| formula | symmetry | system | functional | remark | energy of substitution [eV] |
|---|---|---|---|---|---|
| monoclinic Ga2BP3 | Pm | Zn atom occupying a Ga lattice site (site 4 of 4), sublattice concentration 1/8 | PET-OMAD-S (machine-learned potential) | - | 0.66 |
| trigonal TaWC | P3m1 | Si atom occupying a C lattice site, sublattice concentration 1/9 | DFT-r2SCAN | - | 3.62 |
| tetragonal W2B (tungsten hemiboride) | I4/mcm | Mo atom occupying a W lattice site, doped at 1 in 16, biaxially strained by -2% in the (001) plane | BLYP | doubtful: it includes the strain energy of another functional's geometry | -0.13 |
| rhombohedral Si2CGe | R3m | Al atom occupying a Si lattice site (3-fold site), sublattice concentration 1/14 | DFT-PBE | doubtful | -1.71 |